Relaxed structures from a DFT study of S at the Σ9 (114)[1-10] symmetric tilt grain boundary in fcc Ir

They can include metastable forms and reference structures, such as a clean host or a free molecule. Learned potentials proposed many of the starting structures, and made any amorphous part.

A bicrystal and its third vector (Ir200S), relaxed in r2SCAN:
201
Lattice="10.8752 0 0 5.4376 11.5349 -0.0152 0 -0.0307 23.3764" pbc="T T T"
Ir 4.759 9.452 0.511
Ir 7.476 9.452 0.511
Ir 10.198 9.458 0.511
Ir 12.913 9.458 0.511
Ir 3.399 4.559 0.557
Ir 6.118 4.561 0.554
Ir 8.836 4.559 0.557
Ir 11.555 4.558 0.562
Ir 0.68 0.225 0.765
Ir 3.399 0.226 0.763
Ir 6.118 0.225 0.757
Ir 8.836 0.226 0.763
Ir 6.118 7.231 1.71
Ir 8.838 7.228 1.712
Ir 11.555 7.223 1.71
Ir 14.272 7.228 1.712
Ir 2.04 2.492 1.787
Ir 4.76 2.493 1.794
Ir 7.475 2.493 1.794
Ir 10.195 2.492 1.787
Ir 6.118 9.693 2.72
Ir 8.836 9.689 2.718
Ir 11.555 9.688 2.716
Ir 14.274 9.689 2.718
Ir 4.758 5.185 2.882
Ir 7.477 5.185 2.882
Ir 10.197 5.179 2.877
Ir 12.914 5.179 2.877
Ir 0.68 0.718 3.378
Ir 3.397 0.712 3.378
Ir 6.118 0.712 3.379
Ir 8.838 0.712 3.378
Ir 4.759 7.774 3.968
Ir 7.476 7.774 3.968
Ir 10.192 7.769 3.973
Ir 12.919 7.769 3.973
Ir 3.399 3.271 4.186
Ir 6.118 3.268 4.182
Ir 8.836 3.271 4.186
Ir 11.555 3.272 4.188
Ir 7.48 10.378 4.886
Ir 10.209 10.366 4.869
Ir 12.901 10.366 4.869
Ir 15.631 10.378 4.886
Ir 3.403 5.843 5.203
Ir 6.118 5.848 5.207
Ir 8.833 5.843 5.203
Ir 11.555 5.844 5.208
Ir 2.04 1.373 5.611
Ir 4.761 1.36 5.613
Ir 7.474 1.36 5.613
Ir 10.196 1.373 5.612
Ir 6.118 8.443 6.224
Ir 8.832 8.442 6.228
Ir 11.555 8.433 6.224
Ir 14.278 8.442 6.228
Ir 2.042 3.904 6.468
Ir 4.76 3.892 6.463
Ir 7.475 3.892 6.463
Ir 10.193 3.904 6.468
Ir 6.118 10.959 7.116
Ir 8.858 10.964 7.113
Ir 11.555 10.95 7.133
Ir 14.253 10.964 7.113
Ir 4.763 6.508 7.5
Ir 7.472 6.508 7.5
Ir 10.192 6.513 7.502
Ir 12.919 6.513 7.502
Ir 6.118 1.933 7.908
Ir 3.424 1.985 7.869
Ir 8.811 1.985 7.869
Ir 11.555 1.998 7.878
Ir 10.192 9.036 8.54
Ir 12.919 9.036 8.54
Ir 4.767 9.051 8.56
Ir 7.468 9.051 8.56
Ir 6.118 4.55 8.652
Ir 3.404 4.587 8.661
Ir 8.831 4.587 8.661
Ir 11.555 4.587 8.663
Ir 2.108 0.162 9.296
Ir 10.127 0.162 9.296
Ir 4.756 0.08 9.424
Ir 7.479 0.08 9.424
Ir 6.118 6.99 9.782
Ir 3.39 7.12 9.858
Ir 8.846 7.12 9.858
Ir 11.555 7.125 9.882
Ir 4.759 2.712 10.039
Ir 7.476 2.712 10.039
Ir 2.059 2.75 10.037
Ir 10.176 2.75 10.037
Ir 8.852 9.686 10.807
Ir 11.555 9.731 10.793
Ir 14.259 9.686 10.807
S 6.118 11.507 10.992
Ir 6.117 9.169 11.14
Ir 3.4 4.82 11.233
Ir 6.118 4.779 11.234
Ir 8.836 4.82 11.233
Ir 11.555 4.825 11.226
Ir 11.555 2.047 12.197
Ir 3.42 2.125 12.209
Ir 6.118 2.057 12.198
Ir 8.816 2.125 12.209
Ir 4.766 6.964 12.231
Ir 7.469 6.964 12.231
Ir 10.193 6.922 12.267
Ir 12.917 6.922 12.267
Ir 10.221 11.275 12.493
Ir 12.89 11.275 12.493
Ir 7.614 11.224 12.672
Ir 15.496 11.224 12.672
Ir 2.042 4.261 13.402
Ir 4.76 4.262 13.408
Ir 7.476 4.262 13.408
Ir 10.194 4.261 13.402
Ir 8.85 8.97 13.545
Ir 11.555 8.991 13.482
Ir 14.261 8.97 13.545
Ir 6.118 8.891 13.747
Ir 2.043 1.78 14.432
Ir 4.764 1.781 14.425
Ir 7.471 1.781 14.425
Ir 10.192 1.78 14.432
Ir 3.396 6.308 14.582
Ir 6.118 6.284 14.603
Ir 8.839 6.308 14.582
Ir 11.555 6.306 14.584
Ir 10.203 10.765 15.119
Ir 12.907 10.765 15.119
Ir 7.479 10.754 15.196
Ir 15.632 10.754 15.196
Ir 3.4 3.709 15.671
Ir 6.118 3.715 15.671
Ir 8.835 3.709 15.671
Ir 11.555 3.708 15.666
Ir 10.197 8.21 15.916
Ir 12.914 8.21 15.916
Ir 4.749 8.199 15.954
Ir 7.486 8.199 15.954
Ir 0.68 1.107 16.625
Ir 3.406 1.11 16.614
Ir 6.118 1.104 16.618
Ir 8.83 1.11 16.614
Ir 4.755 5.636 16.923
Ir 7.48 5.636 16.923
Ir 10.196 5.636 16.911
Ir 12.914 5.636 16.911
Ir 6.118 10.113 17.406
Ir 8.845 10.113 17.372
Ir 11.555 10.108 17.357
Ir 14.266 10.113 17.372
Ir 2.042 3.042 17.93
Ir 4.761 3.044 17.932
Ir 7.474 3.044 17.932
Ir 10.194 3.042 17.93
Ir 6.118 7.577 18.206
Ir 8.847 7.573 18.207
Ir 11.555 7.576 18.192
Ir 14.264 7.573 18.207
Ir 2.043 0.512 18.871
Ir 4.759 0.509 18.868
Ir 7.476 0.509 18.868
Ir 10.193 0.512 18.871
Ir 3.4 4.966 19.207
Ir 6.118 4.964 19.216
Ir 8.836 4.966 19.207
Ir 11.555 4.966 19.204
Ir 10.201 9.525 19.647
Ir 12.91 9.525 19.647
Ir 4.752 9.526 19.652
Ir 7.484 9.526 19.652
Ir 3.398 2.441 20.243
Ir 6.118 2.439 20.245
Ir 8.837 2.441 20.243
Ir 11.555 2.438 20.243
Ir 4.755 6.898 20.376
Ir 7.48 6.898 20.376
Ir 10.201 6.889 20.382
Ir 12.909 6.889 20.382
Ir 6.118 11.387 21.179
Ir 8.839 11.386 21.178
Ir 11.555 11.389 21.18
Ir 14.272 11.386 21.178
Ir 4.758 4.361 21.556
Ir 7.477 4.361 21.556
Ir 10.197 4.352 21.56
Ir 12.913 4.352 21.56
Ir 6.118 8.743 21.759
Ir 8.84 8.741 21.76
Ir 11.555 8.741 21.763
Ir 14.271 8.741 21.76
Ir 2.039 1.779 22.495
Ir 4.758 1.787 22.498
Ir 7.477 1.787 22.498
Ir 10.196 1.779 22.495
Ir 4.757 6.631 22.927
Ir 7.478 6.631 22.927
Ir 10.196 6.627 22.927
Ir 12.914 6.627 22.927
